{"formula": "Ca₂SnTe₃", "sg": "No. 164", "case": "hydrogen interstitial (Hᵢ)", "xc": "the study of a defect (r2SCAN, against HSE06's band edges)", "mid-gap defect formation energy in the most favourable chemical-potential limit [eV]": 1.56}
{"formula": "SnSi23", "sg": "P3m1", "xc": "r²SCAN", "compression modulus [GPa]": 93}
{"formula": "(112) orthorhombic samarium orthoaluminate surface", "xc": "r²SCAN", "surface energy σ [J/m²]": 1.6}
{"formula": "Ta₄InGaSnC₂", "sg": "No. 156", "xc": "r²SCAN", "cell volume per atom [Å³/atom]": 16}